Computed values

[vdW-DF2] LaZnSi [No. 74]: DOS within ~0.2 eV of EF = 0.561 states/eV per atom
[DFT (r2SCAN)] Al2B3P5 [No. 44]: mass per unit volume = 2.701 g cm⁻³, ⟨dNN⟩ = 2.048 Å, lattice constant a = 3.430 Å, cell length b = 17.75 Å, length of lattice vector c = 4.873 Å, Al-site bond length averaged over the 4 nearest neighbours = 2.314 Å
[PET-OMat-S (machine-learned potential)] NbMnGa [No. 107]: stiffness matrix element C44 = 49.58 GPa, Poisson's ratio (Voigt–Reuss–Hill average) = 0.338, speed of sound (longitudinal, polycrystalline) = 4.686 km/s, polycrystalline transverse sound velocity = 2.317 km/s, Debye temperature from elastic constants = 315.2 K
[DFT-PBEsol] Sr2TiO3F2 [No. 129]: harmonic mean of the directional hole effective masses = 1.463 m_e, G_VRH = 41.75 GPa, E_VRH = 109.6 GPa, stiffness matrix element C11 = 174.4 GPa, stiffness matrix element C12 = 69.71 GPa
[DFT-PBEsol] LiNi2As2 [No. 69]: lattice constant a = 5.511 Å, cell length b = 5.500 Å, length of lattice vector c = 9.871 Å, mass per unit volume = 6.087 g cm⁻³, ⟨dNN⟩ = 2.447 Å, mean As–neighbor distance (5 nearest neighbors) = 2.337 Å
[DFT-PBEsol] ScTi2InC [P4/mmm]: enthalpy of formation = -0.64 eV/atom
[PET-OMAD-S (machine-learned potential)] LiSr2NTe [No. 123] (remark: without LO-TO splitting): maximum zone-center phonon frequency (no LO-TO splitting) = 365 cm^-1
[MACE-MPA-0 (machine-learned potential)] MoCl3 (molybdenum(III) chloride) [No. 167]: lowest Γ-point phonon frequency excluding acoustic modes (imaginary reported as negative) = 101.3 cm^-1
[HSE03] Al2SbAs [No. 123] (remark: doubtful: the cell and its end members may not have kept one structure): enthalpy of mixing ΔH_mix from the Fm-3m end members AlAs and AlSb = 70.46 meV atom⁻¹
[hybrid DFT (HSE06)] BeCd4Te5 [No. 82]: volume per atom = 32.2 Å³/atom
[PET-MAD-S 1.6 (machine-learned potential)] Cd2GeSiAs4 [No. 121]: lowest Γ-point phonon frequency excluding acoustic modes (imaginary reported as negative) = 60.72 cm^-1
[PET-MAD-S 1.6 (machine-learned potential)] CaAl3Au4 [No. 123] (remark: without LO-TO splitting): maximum zone-center phonon frequency (no LO-TO splitting) = 267 cm^-1